[r2SCAN+rVV10] La- and Ta-codoped o-Hf0.5Zr0.5O2 (Pca2₁), La at 6.25% and Ta at 6.25% of the cation sublattice, epitaxially strained to the (001) plane of the polar phase at 0% biaxial strain, in its own lowest-energy orientation, single Hf14Zr14La2Ta2O64 SQS (remark: not checked against measurements): energy relative to the polar orthorhombic Pca2_1 film = 0.0 meV per formula unit
[PBEsol + defect scattering theory] tetragonal Mo5Si3 (I4/mcm), added Mo atom, kick-out configuration on an Si site (remark: not checked against measurements; less reliable, as a host atom has left its site): orientationally averaged specific residual resistivity (dilute limit) = 115 μΩ cm per at.%